Calculated properties

With RPBE//rev-vdW-DF2, we obtain for the elementary step Ru(cyclo[CCHCHCHCHCH])(CHD)* → Ru(CHD)* + cyclo[CCHCHCHCHCH]* over Ru(0001) (chd: 1,3-cyclohexadiene) a barrier height from the adsorbed reactant to the transition state of 0.45 eV.
Calculations on the reaction CF3C(O)CC(CF3)O* → CC(CF3)O* + CF3CO* on Rh(111) with optB88-vdW//rev-vdW-DF2 (remark: the same calculation in rev-vdW-DF2 missed its lab check) yield a barrier height from the adsorbed reactant to the transition state of 0.74 eV.
Calculations on MoO2Cl2* → MoOCl2* + O* on Mo(321) precovered with 10.8 O/nm² (cell cross-section 1.11 nm^2) with optB88-vdW//rev-vdW-DF2 (remark: the same calculation in rev-vdW-DF2 missed its lab check on clean surfaces' barriers; the layer rearranges into a higher form than its reference, and a lower one may exist; an adsorbed state may be short-lived; the barrier may be far too high, as the path may not begin at the reactant's lowest pose; the saddle has no imaginary mode on a rigid slab; an earlier saddle may be higher) yield a barrier height from the adsorbed reactant to the transition state of 0.72 eV.